Simulation summary

## AuZrTe2 (Amm2)
r²SCAN+rVV10 results
reflectance at a wavelength of 450 nm: 42 %
reflectance at a wavelength of 550 nm: 40 %
reflectance at a wavelength of 633 nm: 43 %
reflectance at a wavelength of 650 nm: 45 %

## Rh-Co-Sn compound Rh2CoSn (I4/mmm)
r²SCAN results
reflectance at a wavelength of 450 nm: 51 %
reflectance at a wavelength of 550 nm: 47 %
reflectance at a wavelength of 633 nm: 50 %
reflectance at a wavelength of 650 nm: 51 %

## Ce-Ir-Pb compound Ce2Ir2Pb (P4/mbm)
r²SCAN results
reflectance at a wavelength of 450 nm: 58 %
reflectance at a wavelength of 550 nm: 58 %
reflectance at a wavelength of 633 nm: 63 %
reflectance at a wavelength of 650 nm: 62 %

## La-Co-Ir-Au compound La6CoIr2Au (R3)
r²SCAN results
reflectance at a wavelength of 450 nm: 46 %
reflectance at a wavelength of 550 nm: 49 %
reflectance at a wavelength of 633 nm: 53 %
reflectance at a wavelength of 650 nm: 54 %

## Sr-Ni-Ir compound Sr2Ni2Ir (Immm)
r²SCAN results
reflectance at a wavelength of 450 nm: 48 %
reflectance at a wavelength of 550 nm: 49 %
reflectance at a wavelength of 633 nm: 51 %
reflectance at a wavelength of 650 nm: 51 %

## Hf2CuAl3 (Cm)
r²SCAN results
reflectance at a wavelength of 450 nm: 47 %
reflectance at a wavelength of 550 nm: 49 %
reflectance at a wavelength of 633 nm: 49 %
reflectance at a wavelength of 650 nm: 49 %

## Ni-Zn compound Ni3Zn5 (I4/mmm)
r²SCAN results
reflectance at a wavelength of 450 nm: 44 %
reflectance at a wavelength of 550 nm: 47 %
reflectance at a wavelength of 633 nm: 59 %
reflectance at a wavelength of 650 nm: 61 %

## yttrium scandium boride (YScB4) (Immm)
r²SCAN results
reflectance at a wavelength of 450 nm: 36 %
reflectance at a wavelength of 550 nm: 37 %
reflectance at a wavelength of 633 nm: 33 %
reflectance at a wavelength of 650 nm: 33 %

## La-Sn compound La5Sn (C2/m)
r²SCAN results
reflectance at a wavelength of 450 nm: 61 %
reflectance at a wavelength of 550 nm: 66 %
reflectance at a wavelength of 633 nm: 66 %
reflectance at a wavelength of 650 nm: 66 %

## Fe-Ir compound FeIr8 (I4/mmm)
r²SCAN results
reflectance at a wavelength of 450 nm: 74 %
reflectance at a wavelength of 550 nm: 74 %
reflectance at a wavelength of 633 nm: 74 %
reflectance at a wavelength of 650 nm: 75 %

## barium gallium germanide (BaGa3Ge) (I4mm)
r²SCAN results
reflectance at a wavelength of 450 nm: 62 %
reflectance at a wavelength of 550 nm: 59 %
reflectance at a wavelength of 633 nm: 58 %
reflectance at a wavelength of 650 nm: 57 %

## Ba-In-Bi compound BaIn2Bi (P4/mmm)
r²SCAN+rVV10 results
reflectance at a wavelength of 450 nm: 67 %
reflectance at a wavelength of 550 nm: 67 %
reflectance at a wavelength of 633 nm: 69 %
reflectance at a wavelength of 650 nm: 69 %

## Ti-Mo-Fe compound Ti2MoFe (P4/mmm)
r²SCAN results
reflectance at a wavelength of 450 nm: 53 %
reflectance at a wavelength of 550 nm: 53 %
reflectance at a wavelength of 633 nm: 55 %
reflectance at a wavelength of 650 nm: 56 %

## Sc-Zr-Al compound Sc4ZrAl5 (P4/mmm)
r²SCAN results
reflectance at a wavelength of 450 nm: 55 %
reflectance at a wavelength of 550 nm: 60 %
reflectance at a wavelength of 633 nm: 61 %
reflectance at a wavelength of 650 nm: 61 %

## PdAg (I41/amd)
r²SCAN results
reflectance at a wavelength of 450 nm: 53 %
reflectance at a wavelength of 550 nm: 59 %
reflectance at a wavelength of 633 nm: 62 %
reflectance at a wavelength of 650 nm: 63 %

## scandium manganese cobalt boride (ScMnCoB2) (I-4m2)
r²SCAN results
reflectance at a wavelength of 450 nm: 52 %
reflectance at a wavelength of 550 nm: 55 %
reflectance at a wavelength of 633 nm: 56 %
reflectance at a wavelength of 650 nm: 57 %